{"compound": "TiV2Ir", "space_group": "F-43m", "system": "Hf substituting for V (next to 4 Ti and 4 V), 1 in 16", "method": "BEEF-vdW", "density of states within about 0.4 eV of the Fermi level [states/eV per atom]": 0.893}
{"compound": "C5NNb6", "space_group": "P-31m", "system": "Vac_C⁰ center (site 1 of 3), relative to the pure elements, supercell of 36 atoms", "method": "MS2", "remark": "doubtful: it includes the strain energy of another functional's geometry", "formation energy [eV]": 0.1}
{"compound": "ScFe4P2", "space_group": "P42/mnm", "method": "DFT-LDA", "calculated band gap [eV]": 0.0}
{"compound": "(11-20) AsRhSr surface", "space_group": "P6_3/mmc", "system": "8.3 Å slab", "method": "r2SCAN+SOC", "work function [eV]": 3.4}